Within r2SCAN, monoclinic Ga2In3N5 (space group Cm) is found to have a lattice constant a of 5.879 Å, a lattice constant b of 3.395 Å and a lattice constant c of 14.11 Å.